Computed values

Crystal; Symmetry; Functional; Remark; Result
BaTiOF4; Pbcm; HSE06 hybrid DFT; -; "clamped-ion dielectric permittivity ε(∞) 2.85; refractive index (RI) 1.69; linear birefringence 0.171; reflectivity below the band gap 0.066; clamped-ion polarisability 8.92 Å³ per formula unit"
Na2MoO3(SeO3); P213; HSE06 hybrid DFT; -; "clamped-ion dielectric permittivity ε(∞) 2.99; refractive index (RI) 1.73; linear birefringence 0.000; reflectivity below the band gap 0.071; clamped-ion polarisability 13.8 Å³ per formula unit"
SrTi(AsO4)2; C2/m; r2SCAN meta-GGA; has imaginary modes; "clamped-ion dielectric permittivity ε(∞) 3.56; refractive index (RI) 1.89; linear birefringence 0.087; reflectivity below the band gap 0.094; clamped-ion polarisability 18.3 Å³ per formula unit; maximum polar LO phonon wavenumber 959 1/cm"
FeSn2F6; P-1; r2SCAN+U+rVV10 and HSE06; -; "clamped-ion dielectric permittivity ε(∞) 3.08; ionic dielectric constant ε_ion 24.2; refractive index (RI) 1.76; linear birefringence 0.113; reflectivity below the band gap 0.075; clamped-ion polarisability 12.8 Å³ per formula unit"
ScP5; P2_1/m; r2SCAN meta-GGA; -; "clamped-ion dielectric permittivity ε(∞) 13.9; ionic dielectric constant ε_ion 1.87; refractive index (RI) 3.73; linear birefringence 0.206; reflectivity below the band gap 0.333; clamped-ion polarisability 21.8 Å³ per formula unit"
cobalt metaborate (CoB2O4); C2/c; r2SCAN+U and HSE06; -; "clamped-ion dielectric permittivity ε(∞) 3.36; ionic dielectric constant ε_ion 5.47; refractive index (RI) 1.83; linear birefringence 0.029; reflectivity below the band gap 0.086; clamped-ion polarisability 5.80 Å³ per formula unit"
CaV2O(PO4)2; Pnma; r2SCAN+U and HSE06; -; "clamped-ion dielectric permittivity ε(∞) 3.21; ionic dielectric constant ε_ion 6.56; refractive index (RI) 1.79; linear birefringence 0.066; reflectivity below the band gap 0.080; clamped-ion polarisability 17.0 Å³ per formula unit"
Ag3Cu3P2S8; P1; HSE06 hybrid DFT; -; "clamped-ion dielectric permittivity ε(∞) 6.47; refractive index (RI) 2.54; linear birefringence 0.065; reflectivity below the band gap 0.190; clamped-ion polarisability 47.3 Å³ per formula unit"